First-principles data

cubic boron nitride, Bi$_{B}$ defect; r2SCAN; nearest-neighbor Bi-N distance (charge state +2): 1.93 Å; distance of the Bi atom from the lattice site, charge +2: 0.01 Å; nearest-neighbor Bi-N distance (charge state +1): 1.97 Å; distance of the Bi atom from the lattice site, charge +1: 0.01 Å; nearest-neighbor Bi-N distance (charge state 0): 2.03 Å; distance of the Bi atom from the lattice site, charge 0: 0.01 Å